When Zr₂Re₆Pt (space group Immm, no. 71) is calculated with r2SCAN, the magnetic moment is 0.00 μB per atom.
We ran r2SCAN on FeRhAl2 (space group I4/mmm) and found that its magnetic moment is 0.00 μB per atom.
We ran r2SCAN on Li₂CuBe (space group F4̄3m, no. 216) and found that its magnetic moment is 0.00 μB per atom.
When GaSiP (space group P2₁, no. 4) is calculated with HSE06, the magnetic moment is 0.00 μB per atom.